Simulation summary

At the r²SCAN molecular dynamics level, one impact of a neutral 25 eV Ar atom on fluorinated m-HfO2(-111) holding 18.3 F/nm², after 2.3/nm² exchanges of O for 2 F (perpendicular impact on a slab at 0 K, lateral offsets of 1.32 Å from F lying 1.0 Å above the uppermost host atom and 0.56 Å from Hf lying 0.5 Å below it, depth positive below that atom) (remark: one trajectory, not a mean) shows a nearest-neighbor distance of the projectile at t = 1.2 fs of 3.23 Å, a nearest-neighbor distance of the projectile at t = 7.1 fs of 2.66 Å, a nearest-neighbor distance of the projectile at t = 13 fs of 2.14 Å, a nearest-neighbor distance of the projectile at t = 19 fs of 1.82 Å, a nearest-neighbor distance of the projectile at t = 26.9 fs of 1.98 Å and a nearest-neighbor distance of the projectile at t = 32.9 fs of 1.78 Å.